Computed values

Within r2SCAN+rVV10, a sheet of ZnWO4 (C2/c) (3 layers) is found to have an ionization potential of 7.91 eV.
Within LDA, a (100)-oriented surface of orthorhombic CoP (film 10.0 angstroms in thickness) is found to have a work function of 5.14 eV.
Within r2SCAN, a (11-20)-oriented surface of trigonal MgMnMo2N4 (P-3m1) (film 7.1 angstroms in thickness) is found to have a work function of 4.21 eV.
Be substituting for Al in GaAlNAs (P3m1) (under -1% of biaxial strain in the (0001) plane (on the ordered crystal's own axes), 1 in 9) was studied in revTPSS (remark: doubtful: it includes the strain energy of another functional's geometry), where its substitution energy equals -0.26 eV.
A Cu atom occupying a Co lattice site (Cu(Co)) in tetragonal CsCo2As2 (I4/mmm) (site fraction 1/10) was studied in PBEsol, where its substitution energy equals 1.17 eV.
Within RPBE, a neutral Ta-on-Zr antisite in ZrTa2C3 (P-3m1) (24-atom cell) is found to have a density of states within about 0.4 eV of the Fermi level of 0.309 states/eV per atom.
The (110) surface of Fe5Co2 (C2/m) (7.7 Å film) was studied in PET-OMat-S (machine-learned potential), where its surface energy equals 2.64 J/m².
Within PBEsol, the (001) surface of BaAg2TiSe4 (I222) (12.6 Å film) is found to have a surface energy of 0.27 J/m².
Within MEAM (force field), Co2Cu (P2/m) is found to have a lowest optical phonon at the zone centre (negative if imaginary) of 120.7 cm⁻¹.
orthorhombic Y3NbO7 (Cmcm) was studied in r2SCAN, where its energy of formation equals -3.69 eV per atom.
Within r2SCAN+D4, Cd2MgHgS2Te2 (Cm) (remark: doubtful: it includes the strain energy of another functional's geometry) is found to have an energy of formation of -0.69 eV per atom.
A neutral native Se interstitial (Se(i)) in trigonal Mo4S6SeTe (P3m1) (36-atom host supercell, chemical potentials taken from the elemental phases) was studied in MACE-MPA-0+D3(BJ) (machine-learned potential), where its defect formation energy equals 0.69 eV.
trigonal Li4Se3S (P3m1) was studied in LDA, where its energy of mixing from LiS and LiSe in the P63/mmc structure equals 8.070 meV/atom.
rock-salt KCl (Fm-3m) was studied in PBEsol, where its energy of formation equals -2.00 eV per atom. Measurements on it find a formation enthalpy of -436.75 kJ/mol (298.15 K).
A Sb atom occupying a S lattice site (Sb(S)) in a sheet of GaS (site fraction 1/18) was studied in PBE (remark: doubtful), where its net spin moment of the cell equals 1 μB.
Ba4Zn2Bi3Sb (Cm) was studied in PBE, where its energy of formation equals -0.78 eV per atom.
A Nb atom occupying a Hf lattice site (Nb(Hf)) (site 1 of 3) in orthorhombic Hf3P2 (Pnma) (site fraction 1/24) was studied in r2SCAN, where its density of states within about 0.4 eV of the Fermi level equals 0.424 states/eV per atom.
The neutral Ti vacancy (V(Ti)) in rhombohedral WTiCAl (R3m) (calculated in a cell of 28 atoms) was studied in r2SCAN+SOC, where its density of states within about 0.4 eV of the Fermi level equals 0.443 states/eV per atom.
La4HfZr2O12 (R-3) was studied in MACE-MPA-0 (machine-learned potential), where its energy of formation equals -3.62 eV per atom.
A (11-20)-oriented surface of hexagonal AgAl (P-6m2) (film 10.2 angstroms in thickness) was studied in PBE, where its density of states within about 0.2 eV of the Fermi level equals 0.283 states/eV per atom.
tetragonal TaNbAl6 (P4/mmm) was studied in PBE, where its lattice constant a equals 3.854 Å and its lattice constant c equals 8.600 Å.
A two-dimensional crystal of SnGeSe4 was studied in LDA, where its ionization potential equals 5.98 eV.
A (101)-oriented surface of tetragonal CuO (P4_2/mmc) (film 15.1 angstroms in thickness) was studied in rSCAN, where its work function equals 5.53 eV. Experimentally, CuO (tenorite, C2/c) has a work function of 5.3 eV.
Within MACE-MPA-0 (machine-learned potential), the neutral P vacancy (V(P)) (next to 4 In) in tetragonal InAlP2 (P-4m2) (referenced to the elemental phases, 32 atoms per supercell, biaxial ε_∥ = -1% in (001)) is found to have a defect formation energy of 1.58 eV.
Within PBEsol, a (0001)-oriented surface of corundum-type In2O3 (film 9.7 angstroms in thickness) is found to have an ionization potential of 6.57 eV. Experiment gives In2O3 (Ia-3) an ionisation energy of 8.15 eV.
Within PBE, a neutral N vacancy in Al3N2P (Imm2) (30-atom cell, from the pure elements) is found to have a defect formation energy of 4.49 eV.
Na2Zn2CSe (P4mm) was studied in PBEsol, where its volume equals 17.5 Å³ per atom.
A (100)-oriented surface of tetragonal BaBiO2Br (I4mm) (film 4.1 angstroms in thickness) was studied in PBE+D3(BJ), where its electron affinity equals 2.83 eV.
TiNb2Al9 (C2/m) was studied in PBEsol, where its volume equals 15.6 Å³ per atom.
Within PBEsol, the neutral Zr vacancy (V(Zr)) in WC-type ZrTe (calculated in a cell of 36 atoms) is found to have a density of states within about 0.4 eV of the Fermi level of 0.428 states/eV per atom.
The (001) surface of rock-salt YN (Fm-3m) (12.3 Å film) was studied in HSE06@PBE, where its ionization potential equals 3.93 eV.
Within GW (G0W0 from PBEsol), TiGeO4 (Immm) is found to have a calculated band gap of 5.18 eV.